Calculated properties

| Compound | Case | Theory | Remark | Activation barrier from the separately adsorbed reactants [eV] |
|---|---|---|---|---|
| hydrogenation of the surface acac ligand to Hacac* by NH3*, leaving NH2*, on Mo(110) | Hacac: acetylacetone (enol), acac: acetylacetonate | RPBE//rev-vdW-DF2 | the barrier may be too low, as DFT didn't follow the whole path | 1.28 |
| the reaction CH2C* + O* → CHC* + OH* on Ru(10-11) | - | optB88-vdW//rev-vdW-DF2 | the same calculation in rev-vdW-DF2 missed its lab check | 1.35 |